Computed values

An N atom (bonded to 2 H and N, and to Zr of the surface) of intact adsorbed N2H4 on hydroxyl-covered monoclinic ZrO₂(1̄11) with a bridging OH density of 4.5 × 10¹⁴ cm⁻² (surface concentration Γ = 0.75 nm⁻²) was studied in r2SCAN ΔSCF on r2SCAN+rVV10 geometries (remark: not checked against measurements), where its core-level N 1s binding-energy shift (relative to N bonded to 2 H and N in gaseous N2H4) equals -0.46 eV, its initial-state part of the N 1s shift (relative to N bonded to 2 H and N in gaseous N2H4) equals 1.38 eV and its final-state (screening) part of the N 1s shift (relative to N bonded to 2 H and N in gaseous N2H4) equals -1.84 eV.

An N atom (in H3N2; bonded to 2 H and N, and to Ga of the surface) of the adsorbed product of the step N2H4 → NHNH2* + H* (N2H4 dissociates at a bond to H) on bare GaAs(110) surface (surface concentration Γ = 0.74 nm⁻²) was studied in HSE06 ΔSCF on r2SCAN+rVV10 geometries (remark: not checked against measurements; the product may have lower forms), where its core-level N 1s binding-energy shift (relative to N bonded to 2 H and N in gaseous N2H4) equals -0.67 eV.

An N atom (bonded to 3 Si at 1.67 to 1.73 Å; 4.3 Å from the defect's centre; 3.7 Å into the amorphous Si3N4 from the other interface) at interstitial H (charge -1; 4.6 Å into the amorphous Si3N4 from the interface) in a stack of Si3N4 on Si(001) was studied in HSE06 ΔSCF (remark: atoms' shifts narrowly missed their lab check; one small model of the interface), where its core-level N 1s binding-energy shift (relative to the mean line inside the amorphous Si3N4 without the defect) equals -0.72 eV.

Within r2SCAN ΔSCF on r2SCAN+rVV10 geometries, an N atom (in C9H16HfN2; bonded to 2 C and Hf) of the adsorbed product of the step O-Hf(C5H5)(NMe2)2* + H → O-Hf(C5H5)(NMe2)(NMeCH2)* + H2 (earlier: HfCp(NMe2)3 binds at O-H and loses NMe2 as HNMe2) on (101)-oriented α-cristobalite SiO₂ with a single-silanol surface concentration of 4.9 × 10¹⁴ cm⁻² (surface concentration Γ = 0.61 nm⁻²) (remark: not checked against measurements; the product may have lower forms) is found to have a core-level N 1s binding-energy shift (relative to N bonded to 2 C and Hf in gaseous HfCp(NMe2)3, a mean over 3 such atoms) of 1.09 eV, an initial-state part of the N 1s shift (relative to N bonded to 2 C and Hf in gaseous HfCp(NMe2)3, a mean over 3 such atoms) of 1.77 eV and a final-state (screening) part of the N 1s shift (relative to N bonded to 2 C and Hf in gaseous HfCp(NMe2)3, a mean over 3 such atoms) of -0.68 eV.

An N atom (bonded to 2 H and N, and to Hf of the surface; donating an H bond to O; one of 2 alike) of intact adsorbed N2H4 on HfO₂(001) (monoclinic, clean surface) (surface concentration Γ = 0.95 nm⁻²) was studied in PBEsol ΔSCF on r2SCAN+rVV10 geometries (remark: not checked against measurements; the surface is metastable, as it has a lower form), where its core-level N 1s binding-energy shift (relative to N bonded to 2 H and N in gaseous N2H4) equals 0.96 eV.

An N atom (in a molecule with no bond to the surface; bonded to 3 C; accepting an H bond from O) of intact adsorbed NEt3 on Si(100)-(2×1) slab with one OH at the same end of every dimer in a row and one H at the opposite end (surface concentration Γ = 0.85 nm⁻²) was studied in HSE06 ΔSCF on r2SCAN+rVV10 geometries (remark: not checked against measurements; the surface is metastable, as it has a lower form), where its core-level N 1s binding-energy shift (relative to N bonded to 3 C in gaseous NEt3) equals -0.05 eV.

Within PBEsol ΔSCF on r2SCAN+rVV10 geometries, an N atom (in H3N2; bonded to H and N, and to Pd of the surface) of the adsorbed product of the step N2H4 → NHNH2* + H* (N2H4 dissociates at a bond to H) on bare (111)-oriented palladium surface (surface concentration Γ = 0.95 nm⁻²) (remark: not checked against measurements; the product may have lower forms) is found to have a core-level N 1s binding-energy shift (relative to N bonded to 2 H and N in gaseous N2H4, after adding the adsorbate-free surface's work function) of -2.44 eV.

An N atom (in C7H12HfNO; bonded to 2 C and Hf, and to La of the surface) of the adsorbed product of the step O-Hf(C5H5)(NMe2)2* + H2O → O-Hf(C5H5)(NMe2)(OH)* + HNMe2 (earlier: HfCp(NMe2)3 binds at O-H and loses NMe2 as HNMe2) on hydroxyl-terminated hexagonal La₂O₃(0001) with a surface OH density of 10.0 nm⁻² (surface concentration Γ = 0.83 nm⁻²) was studied in PBEsol ΔSCF on r2SCAN+rVV10 geometries (remark: not checked against measurements; one of several forms of this termination; the surface is metastable, as it has a lower form; the product may have lower forms; a little less sure, as it converged slowly), where its core-level N 1s binding-energy shift (relative to N bonded to 2 C and Hf in gaseous HfCp(NMe2)3, a mean over 3 such atoms) equals -1.67 eV.

Within all-electron r2SCAN ΔSCF on r2SCAN+rVV10 geometries, an N atom (bonded to C and Si; one of 4 alike) of gaseous tetrakis(isocyanato)silane (Si(NCO)4) (isolated molecule) is found to have a core-level N 1s binding-energy shift (relative to N bonded to 3 H in gaseous NH3) of 0.48 eV.

An N atom (bonded to 1 H at 1.03 Å and 3 Si at 1.84 to 1.90 Å; bonded to the added H; 0.8 Å into the 4H-SiC from the interface) at interstitial H (charge +1; 0.1 Å into the amorphous SiO2 from the interface) in a stack of nitrided SiO₂ layer on (112̄0)-oriented 4H-SiC was studied in PBEsol ΔSCF on HSE06 geometries (remark: atoms' shifts narrowly missed their lab check; one small model of the interface), where its core-level N 1s binding-energy shift (relative to the same atom without the defect) equals 2.64 eV, its initial-state part of the N 1s shift (relative to the same atom without the defect) equals 2.45 eV and its final-state (screening) part of the N 1s shift (relative to the same atom without the defect) equals 0.19 eV.

Within r2SCAN ΔSCF on HSE06 geometries, an N atom (bonded to 3 Ga at 1.87 to 1.98 Å and 1 Al at 1.94 Å; 3.3 Å from the defect's centre; 4.2 Å into the Al0.25Ga0.75N from the interface at the N face (000-1) of GaN) at an N vacancy (charge +3; 4.1 Å into the Al0.25Ga0.75N from the interface at the N face (000-1) of GaN) in a stack of Al₀.₂₅Ga₀.₇₅N coherently grown on (0001)-oriented GaN (remark: atoms' shifts narrowly missed their lab check; one small model of the interface; the alloy is an ordered stand-in) is found to have a core-level N 1s binding-energy shift (relative to the same atom without the defect) of 1.29 eV.

Within PBEsol ΔSCF on r2SCAN geometries, an N atom (bonded to 6 Ti at 2.08 to 2.20 Å; 3.0 Å from the defect's centre; 2.1 Å into the electrode from the electrode's outer plane) at an N vacancy (4.2 Å into the electrode from the electrode's outer plane) in a stack of TiN(001)/monoclinic HfO₂(010)/TiN(001) capacitor (remark: atoms' shifts narrowly missed their lab check; one small model of the interface; the stack has a lower, rebuilt form) is found to have a core-level N 1s binding-energy shift (relative to the same atom without the defect) of 0.12 eV, an initial-state part of the N 1s shift (relative to the same atom without the defect) of 0.08 eV and a final-state (screening) part of the N 1s shift (relative to the same atom without the defect) of 0.04 eV.

An N atom (in a molecule with no bond to the surface; bonded to 2 H and C) of intact adsorbed aniline on Ru(0001), with a full layer of H in fcc hollows (coverage 0.99 per nm²) was studied in r2SCAN ΔSCF on r2SCAN+rVV10 geometries (remark: not checked against measurements), where its core-level N 1s binding-energy shift (relative to N bonded to 2 H and C in gaseous aniline, after adding the adsorbate-free surface's work function) equals -1.27 eV, its initial-state part of the N 1s shift (relative to N bonded to 2 H and C in gaseous aniline, after adding the adsorbate-free surface's work function) equals 0.77 eV and its final-state (screening) part of the N 1s shift (relative to N bonded to 2 H and C in gaseous aniline, after adding the adsorbate-free surface's work function) equals -2.04 eV.

An N atom (bonded to 2 H and C) of gaseous methylamine (MeNH2) (isolated molecule) was studied in CCSD(T) with a fixed core hole on r2SCAN+rVV10 geometries, where its core-level N 1s binding-energy shift (relative to N bonded to 3 H in gaseous NH3) equals -0.42 eV.

Within HSE06 ΔSCF on r2SCAN+rVV10 geometries, an N atom (bonded to 2 C and Ga, and to Ga of the surface) of intact adsorbed Ga(NMe2)3 on amorphous InGaZnO4 with 6.9 OH per nm² (coverage 0.86 per nm²) (remark: not checked against measurements; one small patch, and a learned potential made the glass; the surface is metastable, as it has a lower form; a bond of the surface opens) is found to have a core-level N 1s binding-energy shift (relative to N bonded to 2 C and Ga in gaseous Ga(NMe2)3) of 0.64 eV.

A complex of phosphorus-site nitrogen and phosphorus-site sulfur in 3C-gallium(III) phosphide (charge +1, atom: N with 4 Ga at 2.02 to 2.08 Å, part of the defect) was studied in PBEsol ΔSCF on r2SCAN geometries (remark: such values missed their lab check; one k-point can split like atoms by about 0.3 eV), where its core-level N 1s binding-energy shift (relative to N on P's site at charge 0) equals 0.33 eV.